## TaCoNiGa in F-43m, No. 216
BLYP results
density of states within about 0.2 eV of the Fermi level: 1.037 states/eV per atom
mean Fermi velocity: 2.114 10⁵ m/s

## Cs4PtO4 in C2/m, No. 12
BLYP results
density of states within about 0.2 eV of the Fermi level: 1.328 states/eV per atom

## WCu2Zn in P4/mmm, No. 123
r2SCAN-L results
density of states within about 0.2 eV of the Fermi level: 0.360 states/eV per atom

## RuRh2Al3 in P4/mmm, No. 123, lattice fixed to that of RuRh2Ga3
AM05 results
density of states within about 0.2 eV of the Fermi level: 0.299 states/eV per atom

## CaRhCoP2 in I-4m2, No. 119
HSE06 results
density of states within about 0.2 eV of the Fermi level: 0.309 states/eV per atom
spin polarisation near the Fermi level: 18.33 %
largest spin moment on one atom: 1.447 μB

## V5Se2S2 in C2/m, No. 12, (001)-plane biaxial strain: +1.2%
HSE06 results
density of states within about 0.2 eV of the Fermi level: 0.414 states/eV per atom
energy relative to the unstrained cell: 3.747 meV/atom
mean in-plane stress, positive in tension: 3.284 GPa

## TaCr2Ga in P4/mmm, No. 123
PBEsol results
density of states within about 0.2 eV of the Fermi level: 0.999 states/eV per atom
mean Fermi velocity: 2.503 10⁵ m/s
spin polarisation near the Fermi level: 38.66 %
largest spin moment on one atom: 1.310 μB

## TiCu3 in Fm-3m, No. 225
LDA results
density of states within about 0.2 eV of the Fermi level: 0.774 states/eV per atom
mean Fermi velocity: 3.259 10⁵ m/s